According to GW (G0W0 from r2SCAN), AgCoO₂ (silver cobaltite) (P6₃/mmc) has a computed band gap Eg of 1.68 eV.